Simulation summary

Within r2SCAN, Ba2AuZn4Ga3 [P-4m2] is found to have a principal component of the electric field gradient at the gold site of 27.3 ×10²¹ V/m² and a η_Q(Au) of 0.00.
Within r2SCAN, KSr2OsO5 [Immm] is found to have a principal component of the electric field gradient at the osmium site of 15.2 ×10²¹ V/m², a η_Q(Os) of 0.56, an Os NQCC (absolute value) of 316 MHz and a highest-frequency Os NQR line of 166 MHz.
Within r2SCAN, Ta₂PtCu [Pmm2] is found to have a principal component of the electric field gradient at the platinum site of -9.25 ×10²¹ V/m² and a η_Q(Pt) of 0.42.
La₃MgPt₂AuIn₂ [Amm2] was studied in r2SCAN, where its principal component of the electric field gradient at the platinum site equals 36.4 ×10²¹ V/m² and its η_Q(Pt) equals 0.20.